Calculated properties

r2SCAN + spin-orbit coupling + Boltzmann transport with a constant mean free path run on NbPtGe [Pnma], r2SCAN structure, axes b < a < c (remark: not checked against measurements) finished: transverse orbital magnetoresistance Δρ/ρ (averaged over three axes, with field times mean free path at 100 T nm) = 3.8 %, transverse orbital magnetoresistance Δρ/ρ (averaged over three axes, with field times mean free path at 1000 T nm) = 89 %, longitudinal orbital magnetoresistance Δρ/ρ (averaged over three axes, with field times mean free path at 100 T nm) = 1.5 %, longitudinal orbital magnetoresistance Δρ/ρ (averaged over three axes, with field times mean free path at 1000 T nm) = 27 %
r2SCAN + Boltzmann transport with a constant mean free path run on A15 Nb₃In, structure optimized with r2SCAN (remark: not checked against measurements; the lattice has imaginary phonons at 295 K in one or more functionals) finished: transverse orbital magnetoresistance Δρ/ρ (averaged over three axes, with field times mean free path at 100 T nm) = 2.7 %, transverse orbital magnetoresistance Δρ/ρ (averaged over three axes, with field times mean free path at 1000 T nm) = 65 %, longitudinal orbital magnetoresistance Δρ/ρ (averaged over three axes, with field times mean free path at 100 T nm) = 0.93 %, longitudinal orbital magnetoresistance Δρ/ρ (averaged over three axes, with field times mean free path at 1000 T nm) = 9.9 %